DFT results

In3BSbAs3 [R3m]; r²SCAN (remark: without LO-TO splitting); top optical phonon 590 cm-1
GeHf3O8 [P2/m]; r²SCAN (remark: without LO-TO splitting); top optical phonon 818 cm-1